Calculated properties

When missing N atom near the interface of a SiO₂ film on GaN(11̄00) (0.5 Å into the GaN from interface 1) is calculated with HISS (remark: one site in one model; a metastable level in HSE06; the defect moves or rebonds away from this site; includes a wider rearrangement of the stack; the same calculation in HSE06 missed its lab check), the ε(+3/+2) − E_VBM, GaN is 2.54 eV.

When an O atom (of a hydroxyl; neighbours Zn at 1.97 Å (which has 4 O), Zn at 2.13 Å (4 O), In at 2.30 Å (5 O); H at 1.006 Å; 1.01 Å from the defect) at interstitial H (charge -1; as a hydroxyl; nearest metals Zn at 2.3 Å, Zn at 2.3 Å, Zn at 2.5 Å, Zn at 2.5 Å and In at 2.6 Å) in amorphous In-Zn mixed oxide with a molar In-to-Zn ratio of 1:5 is calculated with r²SCAN (remark: not checked against measurements; a learned potential made the glass; it may ionize in a larger cell; metals trap two of the electrons, and in HSE06 such forms are almost never as stable as charge +1; without the cell's charged background, about 0.2 eV higher per unit of positive charge; with the core hole its sign may differ), the initial-state O 1s core-level binding energy shift relative to the O average in the defect-free film is 0.85 eV and the initial-state O 1s core-level shift (CLS) from the same atom's binding energy in the pristine structure is 1.12 eV.

We ran ωB97M-V//r2SCAN+rVV10 on the reaction Ga* + 3 F* + Zn(C2H5)2(g) → Ga vacancy + GaF2(C2H5)(g) + ZnF(C2H5)(g) at a top Ga atom (originally bonded to 6 F) on hexacoordinate site on the (011̄2) face of GaF₃ (2.01 nm² cell) (remark: r2SCAN+rVV10 missed its lab check on which materials etch) and found that its overall energy of reaction per atom etched is 3.66 eV.

When Ir impurity in molybdenum phosphide (MoP) in P6̄m2 (rich limits set by the pure elements or spontaneous vacancies, ignoring other compounds) is calculated with RPBE on r2SCAN geometries (remark: the same calculation in r2SCAN missed its lab check; this route is in doubt), the Mo-rich equilibrium activation enthalpy of diffusion via V_Mo, with its most stable site as the zero of energy is 5.51 eV, the equilibrium activation energy Q for diffusion via P vacancies in the Mo-rich limit, measured from its lowest-energy site is 3.62 eV, the equilibrium activation energy Q for diffusion via Mo vacancies in the P-rich limit, measured from its lowest-energy site is 4.26 eV and the P-rich equilibrium activation enthalpy of diffusion via V_P, with its most stable site as the zero of energy is 7.38 eV.

When a surface Ga atom (bonded to 3 N, and to C of the adsorbate; 0.1 Å below the adsorbate-free surface's top heavy atom) beside intact adsorbed acetylacetone (enol) on clean GaN(101̄0) (coverage 1.01 per nm²) is calculated with HSE06 ΔSCF on r2SCAN+rVV10 geometries (remark: its lab check passed, but had no case like this; its calibration, in a metal, may not carry over; at best metastable, as a reacted form is lower), the binding energy Eb of the gallium 2p3/2 level with respect to the vacuum level of the surface without adsorbates (calibrated to one measured line) is 1122.01 eV.

We ran LC-ωPBE-D3(BJ)/SMD//B3LYP-D4 on hydrolysis of the Al–As bond in the AlAs cluster model Al(OH)₂(H₂O)-AsH₂ by H2O in aqueous solution (3 further explicit waters, in pure water, hydrolysis) (remark: this method missed its lab check; in ωB97M-V/SMD it lies below a neighboring minimum, so is no barrier from that side; includes the metal's uptake of water; the metal may hold too few waters) and found that its relative free energy of the second transition structure (H transfer) at 25 °C, with the sum of the isolated reactants set to zero is 7.0 kJ/mol.

We ran transition-state theory on r2SCAN+rVV10 on the reaction Se-Se + HCl → Se-Cl + H-Se of one molecule with one Se-Se bond in a-GeSe₂ (at one 2.35 Å bond picked as typical, with the attacked Se bonded to 1 Se and 1 Ge, and the leaving Se to 1 Se and 1 Ge at an angle of 99° to the bond) (remark: not checked against measurements; a learned potential made the glass; other bonds change too; rough, as the saddle's unstable mode wasn't resolved; no tunnelling or back reaction) and found that its log10 of the pre-exponential factor in s⁻¹ at 900 °C, including the zero-point contribution is 12.0.

We ran PBEsol ΔSCF on r2SCAN+rVV10 geometries on a surface Si atom (bonded to O and Ge, and to 2 F of the adsorbate; 0.4 Å below the adsorbate-free surface's top heavy atom) beside reacted F2 (split into 2 × F (on Si)) on OH/H-terminated Si₀.₅Ge₀.₅(100) (OH on Si and H on Ge of each dimer, alternating sides along the row) (coverage 0.82 per nm²) (remark: one random arrangement of the alloy; other products may be lower) and found that its binding energy Eb of the silicon 2p3/2 level with respect to the vacuum level of the surface without adsorbates (calibrated to one measured line) is 106.42 eV and its Si 2p3/2 core-level shift with respect to the substrate line is 2.66 eV.

When the reaction O-H* + Si2Cl6 → O-Si(SiCl3)Cl2* + HCl (first ligand exchange; SiCl3 = trichlorosilyl) on chlorinated α-Al₂O₃(0001), 5.1 Cl (terminal) and 5.1 OH (bridging) per square nanometre (1.37 nm² cell) is calculated with transition-state theory on RPBE//r2SCAN+rVV10 (remark: r2SCAN+rVV10 missed its lab check on barriers), the base-10 logarithm of the forward reaction rate (s⁻¹ per vacant site) for the gaseous reactant at 1 Torr and 100 °C is -61.0, the base-10 logarithm of the forward reaction rate (s⁻¹ per vacant site) for the gaseous reactant at 1 Torr and 200 °C is -48.2, the base-10 logarithm of the forward reaction rate (s⁻¹ per vacant site) for the gaseous reactant at 1 Torr and 300 °C is -39.9 and the base-10 logarithm of the forward reaction rate (s⁻¹ per vacant site) for the gaseous reactant at 1 Torr and 400 °C is -34.0.

When an F atom (bonded to Hf of the surface; accepting an H bond from O) of reacted XeF2 (split into Xe (with no bond to the surface) and 2 × F (on Hf)) on hydroxylated (1̄11) surface of monoclinic HfO₂ (2.3 terminal OH/nm², 2.3 bridging OH/nm², 2.3 H₂O/nm²) (coverage 0.76 per nm²) is calculated with r2SCAN ΔSCF on r2SCAN+rVV10 geometries (remark: not checked against measurements; other products may be lower), the F 1s core-level shift (CLS) from the line of F bound to Xe in gas-phase XeF₂ is -2.89 eV, the initial-state contribution to the F 1s core-level shift relative to F bonded to Xe in gas-phase XeF₂ is -2.00 eV and the final-state relaxation contribution to the F 1s chemical shift from fluorine bonded to xenon in the free XeF₂ molecule is -0.89 eV.

We ran r²SCAN on diffusion of H atoms along the Σ5 (310) symmetric tilt grain boundary ([001] tilt axis) in bcc Mo (remark: this method missed its lab check) and found that its migration activation energy Em of the H interstitial along [001] is 0.41 eV and its migration activation energy Em of the H interstitial along [13̄0] is 0.45 eV.

We ran r²SCAN on an O atom (bonded to 1 In and 3 Zn; 2.81 Å from the defect) at interstitial H (charge -1; as H on metal; nearest metals Zn at 1.6 Å, Zn at 1.7 Å, Ga at 2.5 Å, Zn at 2.5 Å and Ga at 3.0 Å) in non-crystalline In–Ga–Zn oxide with [In]:[Ga]:[Zn] = 2:1:3 (remark: not checked against measurements; a learned potential made the glass; usually not the lowest form at this charge; without the cell's charged background, about 0.2 eV higher per unit of positive charge; with the core hole its sign may differ) and found that its initial-state O 1s core-level binding energy shift relative to the O average in the defect-free film is -0.32 eV and its initial-state O 1s core-level shift (CLS) from the same atom's binding energy in the pristine structure is -0.20 eV.

We ran CCSD(T)//ωB97X-D3(BJ) on the gas-phase dissociation MgCl(NEtMe) → Mg(NEtMe) + Cl (remark: not checked against measurements) and found that its D_0 is 4.89 eV.

We ran HSE06 on r2SCAN geometries on a Zn atom (bonded to 5 O at 2.02 to 2.14 Å) in amorphous In-Zn oxide (In:Zn = 1:3) (defect-free, quenched sample 5) (remark: such values missed their lab check; a learned potential made the glass; the sign means little, as η is near 1) and found that its nuclear quadrupole coupling constant C_Q of ⁶⁷Zn is -14.6 MHz.

When a bilayer of α-In2Se3-type Al2Se3 (fourfold side down) on α-In2Se3-type Al2Se3 (fourfold side up) in AcBbA CbBaC stacking (sites lettered from the bottom, anions in capitals) is calculated with rev-vdW-DF2 with spin-orbit coupling (remark: not checked against measurements), the theoretical band gap Eg is 1.50 eV.

We ran r²SCAN on platinum dialuminide (PtAl₂) in Fm3̄m and found that its bulk modulus is 141 GPa.

When a surface O atom (bonded to La, and to C of the adsorbate; 1.8 Å above the adsorbate-free surface's top heavy atom) beside intact adsorbed Mo(CO)6 on clean (0001) surface of hexagonal La₂O₃ (coverage 0.83 per nm²) is calculated with r2SCAN on r2SCAN+rVV10 geometries (remark: a bond of the surface opens), the Bader charge on O in the ground state is -1.25 e.

We ran r2SCAN ΔSCF on r2SCAN+rVV10 geometries on a Ta atom (in C8H24N4Ta; bonded to 4 N, and to 2 O of the surface) of the adsorbed product of the step O-H* + Ta(NMe2)5 → O-Ta(NMe2)4* + HNMe2 on hydroxylated (0001) slab of wurtzite ZnO (bridging OH: 5.6 nm⁻²) (coverage 0.92 per nm²) (remark: not checked against measurements; the slab has an unscreened polarization field; the product may have lower forms; less sure for a transition metal in a compound) and found that its Ta 4f7/2 binding energy shift with respect to the Ta atom bonded to 5 N in Ta(NMe2)5 vapour is -1.83 eV, its initial-state part of the Ta 4f7/2 shift (relative to Ta bonded to 5 N in gaseous Ta(NMe2)5) is -1.01 eV and its final-state (screening) part of the Ta 4f7/2 shift (relative to Ta bonded to 5 N in gaseous Ta(NMe2)5) is -0.82 eV.

We ran HSE06 at r2SCAN's lattice on the point defect S_Zn in zinc-blende ZnS in F4̄3m (charge +1, Cs but nearly C2v symmetry, local vibrational mode: the 3rd highest of 3, mostly of atoms other than the defect's S, in a phonon gap) (remark: its lab check passed, but had no case like this) and found that its harmonic vibrational frequency (64-site supercell, single k-point) is 259 1/cm.

When CO-precovered Ir(111) (7.8 CO per nm²) with adsorbed CH₃CH₂O (1.03 nm² cell) is calculated with rev-vdW-DF2 (remark: this method missed its lab check on clean surfaces), the formation energy taking CH₄(g), H₂O(g) and H₂(g) as reference states is 1.69 eV and the change in adsorbate binding energy from the clean surface (positive = weakened, negative = strengthened) is 0.21 eV.

When the surface reaction CH₃CCH_ads → CH₃CC_ads + H_ads on Ti₅Si₃(0001), Si/Ti termination is calculated with rev-vdW-DF2 (remark: not checked against measurements; the program warned about an electronic state), the ΔrE for separately adsorbed species is -0.51 eV.

When Ga_i point defect near the interface of a-Al₂O₃ on a-InGa₃Zn₂O₈ (6.8 Å into the amorphous InGa3Zn2O8 from interface 1, bonded to 4 O at charge +3, bonded to 1 In + 3 O at charge +1) is calculated with r²SCAN (remark: one site in one model; shallow levels aren't counted), the stable charge q between the valence and conduction band edges of a-InGa₃Zn₂O₈ is 3 e.

We ran r²SCAN on an O atom (bonded to 2 Ga and 2 Zn; to 2 Ga and 1 Zn without the defect; 3.04 Å from the defect) at an O vacancy (charge 0; the missing O was bonded to 2 Ga and 1 Zn; nearest metals Ga at 1.4 Å, Zn at 1.8 Å, Ga at 2.0 Å, Zn at 3.1 Å and Zn at 3.2 Å) in amorphous Ga-Zn mixed oxide with a molar Ga-to-Zn ratio of 1:1 (remark: such values missed their lab check; a learned potential made the glass) and found that its ¹⁷O quadrupole coupling C_Q (eQV_zz/h) is 3.32 MHz and its electric field gradient asymmetry parameter is 0.28.

When an ordered monolayer of the alcohol C12H26O (R-OH → RO* + H*, R = dodecyl, H* on a surface anion) on bare rutile TiO2(110) (2.61 molecules per nm², 1 per cell) is calculated with r2SCAN+rVV10 on rev-vdW-DF2 geometries (remark: this kind of calculation missed its lab check; sensitive to the slab's thickness; such changes were mostly too negative), the coating-induced work function change Δφ from the vacuum level shift under flat-band conditions is -1.28 eV.